According to r2SCAN+rVV10, a (001)-oriented Al3 Sc2 surface (Fdd2) has a surface formation energy of 1.71 J/m2. According to r²SCAN, Ni9 Pt2 Sb1 (P-3m1) has a ΔH_f of -0.08 eV atom⁻¹.